Calculated properties

Within scalar-relativistic PBE0, an isolated pair of neutral Sc and Cs atoms (lowest electronic state found, head-on collision, by centre-of-mass energy) (remark: not checked against measurements) is found to have a minimum internuclear distance at a collision energy of 1000 eV of 0.613 Å and a minimum internuclear distance at a collision energy of 3000 eV of 0.4263 Å.
Within scalar-relativistic CCSD(T), an isolated pair of neutral Cl atoms (lowest electronic state found, head-on collision, by centre-of-mass energy) (remark: not checked against measurements; less sure, as one determinant describes the pair poorly) is found to have a minimum internuclear distance at a collision energy of 3000 eV of 0.2783 Å.
an isolated pair of neutral Zn and Ru atoms (lowest electronic state found, head-on collision, by centre-of-mass energy) was studied in scalar-relativistic Hartree-Fock (remark: not checked against measurements), where its minimum internuclear distance at a collision energy of 1000 eV equals 0.611 Å and its minimum internuclear distance at a collision energy of 3000 eV equals 0.4387 Å.
Within scalar-relativistic ωB97M-V, a pair of neutral Zr and Pb atoms in vacuum (head-on approach along the lowest potential curve found, at the stated c.m. energy) (remark: not checked against measurements) is found to have a minimum internuclear distance at a collision energy of 300 eV of 0.992 Å, a minimum internuclear distance at a collision energy of 1000 eV of 0.741 Å and a minimum internuclear distance at a collision energy of 3000 eV of 0.538 Å.
Within scalar-relativistic ωB97M-V, a pair of neutral S and Br atoms in vacuum (head-on approach along the lowest potential curve found, at the stated c.m. energy) (remark: not checked against measurements) is found to have a minimum internuclear distance at a collision energy of 1 eV of 1.689 Å, a minimum internuclear distance at a collision energy of 3 eV of 1.621 Å, a minimum internuclear distance at a collision energy of 10 eV of 1.474 Å, a minimum internuclear distance at a collision energy of 30 eV of 1.279 Å, a minimum internuclear distance at a collision energy of 100 eV of 1.014 Å and a minimum internuclear distance at a collision energy of 300 eV of 0.748 Å.
Within scalar-relativistic r2SCAN, a pair of neutral Kr and Tc atoms in vacuum (head-on approach along the lowest potential curve found, at the stated c.m. energy) (remark: not checked against measurements; r2SCAN's free Tc atom has a configuration that isn't the lowest in CCSD(T)) is found to have a minimum internuclear distance at a collision energy of 1 eV of 2.357 Å, a minimum internuclear distance at a collision energy of 3 eV of 2.059 Å, a minimum internuclear distance at a collision energy of 10 eV of 1.721 Å, a minimum internuclear distance at a collision energy of 30 eV of 1.445 Å, a minimum internuclear distance at a collision energy of 100 eV of 1.151 Å and a minimum internuclear distance at a collision energy of 300 eV of 0.901 Å.
a pair of neutral K and Zr atoms in vacuum (head-on approach along the lowest potential curve found, at the stated c.m. energy) was studied in scalar-relativistic MP2 (remark: not checked against measurements), where its minimum internuclear distance at a collision energy of 1 eV equals 2.342 Å, its minimum internuclear distance at a collision energy of 3 eV equals 2.027 Å, its minimum internuclear distance at a collision energy of 10 eV equals 1.695 Å, its minimum internuclear distance at a collision energy of 30 eV equals 1.395 Å, its minimum internuclear distance at a collision energy of 100 eV equals 1.074 Å and its minimum internuclear distance at a collision energy of 300 eV equals 0.814 Å.
Within scalar-relativistic LDA, a pair of neutral Re and Hg atoms in vacuum (head-on approach along the lowest potential curve found, at the stated c.m. energy) (remark: not checked against measurements; lacks spin-orbit coupling, which matters here) is found to have a minimum internuclear distance at a collision energy of 1 eV of 2.236 Å, a minimum internuclear distance at a collision energy of 3 eV of 2.067 Å, a minimum internuclear distance at a collision energy of 10 eV of 1.814 Å, a minimum internuclear distance at a collision energy of 30 eV of 1.556 Å and a minimum internuclear distance at a collision energy of 100 eV of 1.265 Å.